At the GGA-PBE level, LaTh2SbO4 in P4/mmm shows a theoretical lowest direct bandgap of 0.64 eV.
According to HSE, tetragonal Be2Ga2S5 in No. 81 has a theoretical lowest direct bandgap of 3.86 eV.
According to HSE, LiRhSe2 in P-3m1 has a theoretical lowest direct bandgap of 1.54 eV.
According to HSE, rhombohedral PbGe(BO3)2 in No. 148 has a theoretical lowest direct bandgap of 6.03 eV.